1. CoSi$_{2}$(110) slab with one Ta atom substituted at the Si site 3.8 Å below its Co/Si-terminated surface: r2SCAN+rVV10 on rescaled rev-vdW-DF2 geometries (remark: the same calculation in rev-vdW-DF2 missed its lab check on pure metals) substitution energy (Ta taken from solid Ta, Si returned to solid Si) 0.62 eV
2. second intermediate on the aqueous F⁻ pathway for breaking the Si-Si bond of the SiH(SiH$_{3}$)$_{2}$-SiH$_{3}$ silicon cluster, 4 further explicit waters, etchant at 1 mol/L, associative path; at this point: with the bond broken and a new group on the center: ωB97M-V/SMD//B3LYP-D4 Si-Si Wiberg bond order (bond to the leaving group) 0.07, intrinsic atomic orbital charge on the central Si 0.66 e, intrinsic atomic orbital charge on the leaving Si -0.23 e, Si-F Wiberg bond order (new bond) 0.52